Calculated properties

When CdAs2 (I4122) (elements: metals) is calculated with HSE06, the minimum swap energy ΔE_swap over pairs of unlike atoms is 2.43 eV.